| formula | system | method | remark | result |
|---|---|---|---|---|
| a shorted capacitor of tetragonal (P4mm) PbZr0.5Ti0.5O3 (001) between Ni(001) electrodes | 16 cation planes thick, ending in (Zr,Ti)O2 below and PbO above, ordered alloy, fcc Ni strained to fit the film, single domain, polarized toward the top interface, planes counted from the interface that the polarization points away from | r²SCAN+rVV10 | not checked against measurements | out-of-plane polar displacement of cations relative to anions in cation layer 13 0.35 angstrom; out-of-plane polar displacement of cations relative to anions in cation layer 14 0.44 angstrom; out-of-plane polar displacement of cations relative to anions in cation layer 15 0.36 angstrom; out-of-plane polar displacement of cations relative to anions in cation layer 16 0.36 angstrom |
| t-PbTiO3(001) (space group P4mm) between Co-terminated CoAl(001) electrodes in short circuit | 16 cation planes thick, ending in TiO2 below and PbO above, CsCl-type CoAl strained to fit the film, abrupt single-domain model, polarized away from the top interface, planes counted from the interface that the polarization points away from | r²SCAN+rVV10 | not checked against measurements | out-of-plane polar displacement of cations relative to anions in cation layer 13 0.35 angstrom; out-of-plane polar displacement of cations relative to anions in cation layer 14 0.26 angstrom; out-of-plane polar displacement of cations relative to anions in cation layer 15 0.31 angstrom; out-of-plane polar displacement of cations relative to anions in cation layer 16 0.22 angstrom |
| a shorted capacitor of tetragonal (P4mm) PbTiO3 (001) between Ru-ended RuAl(001) electrodes | 16 cation planes thick, ending in TiO2 below and PbO above, CsCl-type RuAl strained to fit the film, abrupt single-domain model, polarized toward the top interface, planes counted from the interface that the polarization points away from | r²SCAN+rVV10 | not checked against measurements; the electrode is strained by up to 8.0% | out-of-plane polar displacement of cations relative to anions in cation layer 13 0.33 angstrom; out-of-plane polar displacement of cations relative to anions in cation layer 14 0.45 angstrom; out-of-plane polar displacement of cations relative to anions in cation layer 15 0.34 angstrom; out-of-plane polar displacement of cations relative to anions in cation layer 16 0.40 angstrom |
| tetragonal BaTiO3(001) thin film (space group P4mm) with platinum (001) top and bottom electrodes shorted together | 17 cation planes, BaO-terminated, fcc Pt strained to the film, abrupt single-domain model, all outermost cations at the top interface replaced by Sr, P pointing away from the top interface, planes numbered from the interface P points away from | r²SCAN+rVV10 | not checked against measurements | out-of-plane polar displacement of cations relative to anions in cation layer 13 0.14 angstrom; out-of-plane polar displacement of cations relative to anions in cation layer 14 0.15 angstrom; out-of-plane polar displacement of cations relative to anions in cation layer 15 0.15 angstrom; out-of-plane polar displacement of cations relative to anions in cation layer 16 0.14 angstrom; out-of-plane polar displacement of cations relative to anions in cation layer 17 0.17 angstrom |